Calculated properties

| formula | symmetry | system | method | result |
|---|---|---|---|---|
| AgCu5 | P4/mmm | - | DFT-PBEsol | density of states within about 0.2 eV of the Fermi level 0.297 states/eV per atom; shear modulus (Hill average) 49.51 GPa; Young's modulus (Hill average) 134.3 GPa; elastic constant C11 233.3 GPa; elastic constant C12 95.78 GPa; elastic constant C13 144.1 GPa |
| ZrRu2Si2 | - | film with its surfaces parallel to the (100) planes, roughly 8 angstroms thick, using the ordered phase's crystallographic axes, outermost ruthenium atoms replaced by palladium | rMS-RPBEl | density of states within about 0.2 eV of the Fermi level 0.584 states/eV per atom; spin polarisation near the Fermi level 13.10 %; largest spin moment on one atom 0.280 μB |
| D024 TiPt3(0001) slab | - | film thickness 11.2 Å | DFT-HSE06 | density of states within about 0.2 eV of the Fermi level 0.476 states/eV per atom |
| SrPd2In | R-3m, #166 | - | r2SCAN+SOC | density of states within about 0.2 eV of the Fermi level 0.475 states/eV per atom |
| Mg2ScPd2(10-11) slab | P-3m1, #164 | film thickness 12.7 Å | rev-vdW-DF2 | density of states within about 0.2 eV of the Fermi level 0.565 states/eV per atom |
| Hf2IrPd(001) slab | C2/m, #12 | film thickness 13.3 Å | DFT-PBEsol | density of states within about 0.2 eV of the Fermi level 0.760 states/eV per atom |
| Ti3PN(110) slab | Cmcm, #63 | film thickness 9.1 Å | DFT-r2SCAN | density of states within about 0.2 eV of the Fermi level 0.691 states/eV per atom |
| hexagonal close-packed Sn(0001) slab | - | film thickness 16.0 Å | MS0 | density of states within about 0.2 eV of the Fermi level 0.612 states/eV per atom |